Calculated properties

## α-cristobalite SiO2(101) slab with a surface concentration of 4.9 F atoms per nm², ligand transfer F* + HI → I* + HF, which hands I to a top Si atom (originally bonded to 3 O and 1 F), 1.63 nm² slab cell
ωB97M-V//r²SCAN+rVV10 with a CCSD(T) cluster correction results
remark: not checked against measurements
adsorption energy before reaction (negative if bound): -0.24 eV
reaction energy (from the separated reactants to the separated products): 0.77 eV
reaction energy (from the separated reactants to the adsorbed products, before desorption): 0.58 eV
desorption energy of the gaseous product: 0.19 eV

## hydrogen-covered silicon (001)-2×1 surface containing nonrebonded SB steps, reaction Ge2H6(g) + H* → GeH3* + GeH4(g) (exchange with a surface group; the molecule's Ge atom gives one of its own H atoms to the leaving group, and takes the surface's) at a surface Si atom at a step's edge, in-plane supercell area 4.73 nm²
ωB97M-V//r²SCAN+rVV10 results
remark: not checked against measurements
adsorption energy before reaction (negative if bound): -0.43 eV
reaction energy (from the separated reactants to the separated products): -0.04 eV
reaction energy (from the separated reactants to the adsorbed products, before desorption): -0.31 eV
desorption energy of the gaseous product: 0.27 eV